Calculated properties

Task: estimate the DFT-r2SCAN result for Cd3ZnSTe3 in P3m1.
Answer: density 5.480 g/cm³, mean distance to the nearest neighbour 2.662 Å, lattice constant a 4.428 Å, lattice constant c 14.59 Å and mean distance from the Zn site to its 4 nearest neighbours 2.679 Å